We ran SevenNet-l3i5 (machine-learned potential) on CaBNO5 (P3121) and found that its bulk modulus B is 102 GPa. When monoclinic Fe9Ge (C2/m) (uniaxial [001] strain of +2.4%, laterally clamped) is calculated with PBEsol, the magnetization M is 2.04 μ_B/atom. When hexagonal Hf6ZnBi2 (P-62m) is calculated with SevenNet-0 (machine-learned potential), the lowest optical-branch frequency at the BZ center (negative for an imaginary mode) is 45.20 1/cm. When Ca2PtPdPb4 (Amm2) (on the lattice of Ba2PtPdPb4) is calculated with PBEsol, the calculated band gap Eg is 0.00 eV. We ran r2SCAN+D3(BJ) on rhombohedral LiSc2BiO6 (R3) (ordered R3 structure with 75% unlike-atom pairs) and found that its volume per atom is 11.8 Å³ per atom. When Ag2InSn (P21/m) is calculated with LDA, the average DOS within approximately ±0.4 eV of the Fermi level is 0.344 states/eV per atom. We ran evGW0@r2SCAN on orthorhombic BaCaTi2O6 (Pmm2) and found that its calculated smallest direct gap is 4.602 eV. We ran r2SCAN on In2Cu2Hf2Se5S (Pm) (-3% uniaxial strain along [100]) and found that its volume per atom is 23.8 Å³ per atom. We ran HSE06 on monoclinic Fe2Co2Cu5Au3 (Cm) (cell parameters taken from Fe2Co2Ni5Au3) and found that its average DOS within approximately ±0.4 eV of the Fermi level is 0.281 states/eV per atom, its near-EF spin polarization is -25.23 % and its highest spin moment of any atom is 3.276 μ_B. When monoclinic Ca2IrGaO6 (C2/m) is calculated with r2SCAN, the R(589 nm) is 25.54 %, the refractive index at a wavelength of 589 nm is 2.422, the imaginary refractive index (589 nm) is 1.141, the refractive index at a wavelength of 193 nm is 1.982 and the imaginary refractive index (193 nm) is 1.004. When tetragonal BaPbSe3 (I4/mcm) is calculated with PET-MAD-S 1.6 (machine-learned potential), the volume per atom is 33.7 Å³ per atom. When orthorhombic AgCuZnSnTe4 (Aem2) is calculated with PBEsol, the formation enthalpy is -0.15 eV atom⁻¹. We ran rVV10 on monoclinic C14H8S6 (P21/c) (pressurized to 2 GPa) and found that its calculated band gap Eg is 0.81 eV. We ran PBEsol on cubic ZrRuCoGe (F-43m) and found that its volume per atom is 14.3 Å³ per atom. We ran HISS on tetragonal Ta2CrCu (P4/mmm) and found that its volume per atom is 14.8 Å³ per atom. We ran PBEsol on tetragonal ZrPd2Ge3 (I4/mmm) (cell parameters taken from ZrNi2Ge3) and found that its average DOS within approximately ±0.4 eV of the Fermi level is 0.332 states/eV per atom. When In6C3N2 (R-3m) is calculated with PBEsol, the formation enthalpy is 0.66 eV atom⁻¹. When C14H14Cl2N2OZn (P-1) (at 1 GPa) is calculated with r2SCAN (remark: doubtful), the electron band mass is 6.13 m_e. We ran r2SCAN on rhombohedral MgGaSbS (R3m) and found that its volume per atom is 26.2 Å³ per atom. We ran PBEsol on hexagonal Ba3RhC3N3 (P63/m) (pressurized to 6 GPa) and found that its volume per atom is 19.1 Å³ per atom. When cubic Mg2GeO4 (Fd-3m) (pressurized to 5 GPa) is calculated with HSE06, the lattice parameter a is 8.170 Å, the D_calc is 4.512 g/cm^3, the average distance from each atom to its closest neighbor is 1.846 Å, the minimum distance from O to its nearest neighbors is 1.767 Å, the longest O bond length in the first coordination shell is 1.767 Å and the change in cell volume is -2.595 %. As measured, Mg2GeO4 (spinel, Fd-3m) at ambient pressure has a = 8.255 Å and a density of 4.389 g/cm³ (single crystal, 298 K). We ran r2SCAN+D3(BJ) on AsSe2 (C2/m) (at 2 GPa) and found that its lattice parameter a is 14.71 Å, its unit cell dimension b is 3.808 Å, its lattice parameter c is 5.538 Å, its D_calc is 5.432 g/cm^3, its average distance from each atom to its closest neighbor is 2.373 Å and its minimum distance from Se to its nearest neighbors is 2.371 Å. We ran PET-MAD-S 1.6 (machine-learned potential) on monoclinic Mg4CdHgSn2Se8 (Pm) and found that its formation enthalpy is -0.91 eV atom⁻¹. We ran r2SCAN+D3(BJ) on C4H5N3Se (P-1) (at 1.5 GPa) and found that its lattice parameter a is 6.275 Å, its unit cell dimension b is 6.448 Å, its lattice parameter c is 6.758 Å, its D_calc is 2.249 g/cm^3, its average distance from each atom to its closest neighbor is 1.186 Å and its minimum distance from N to its nearest neighbors is 1.028 Å. We ran EAM (force field) on Ag7Al (P-1) and found that its shear modulus (VRH average) is 29.98 GPa, its Young's modulus E in the Hill approximation is 81.72 GPa, its νH is 0.363, its vL (polycrystal) is 3.818 km s⁻¹, its speed of sound (shear waves, polycrystal) is 1.770 km s⁻¹ and its θD from the mean sound velocity is 231.0 K. When tetragonal CaIrFeP2 (I-4m2) is calculated with r2SCAN, the average DOS within approximately ±0.2 eV of the Fermi level is 0.316 states/eV per atom, the shear modulus (VRH average) is 90.25 GPa, the Young's modulus E in the Hill approximation is 215.9 GPa, the elastic tensor component C11 is 304.9 GPa, the elastic tensor component C12 is 109.3 GPa and the elastic tensor component C13 is 63.76 GPa. We ran r2SCAN on rhombohedral Ta6Ni7 (R-3m) and found that its average DOS within approximately ±0.4 eV of the Fermi level is 0.969 states/eV per atom, its shear modulus (VRH average) is 107.9 GPa, its Young's modulus E in the Hill approximation is 280.6 GPa, its elastic tensor component C11 is 393.3 GPa, its elastic tensor component C12 is 170.3 GPa and its elastic tensor component C13 is 142.0 GPa. When orthorhombic C13H16Ru (P212121) (pressurized to 4 GPa) is calculated with r2SCAN+D3(BJ) (remark: doubtful: the cell isn't fully relaxed), the mh* (harmonic average over directions) is 6.715 m_e. When rhombohedral Fe6IrSi (R-3m) is calculated with HSE06, the volume per atom is 12.7 Å³ per atom. We ran optB88-vdW on monoclinic Fe5CoNi (Cm) ((100) in-plane biaxial strain of -4.5%) and found that its calculated band gap Eg is 0.00 eV. When L12 TiCo3 ((110) in-plane biaxial strain of +3%, no out-of-plane cell relaxation) is calculated with PBEsol, the average distance from each atom to its closest neighbor is 2.514 Å, the minimum distance from Ti to its nearest neighbors is 2.514 Å and the longest Ti bond length in the first coordination shell is 2.590 Å. When orthorhombic CuAsN2 (Fdd2) (atomic ordering with I-42d symmetry) is calculated with rev-vdW-DF2, the calculated band gap Eg is 0.00 eV.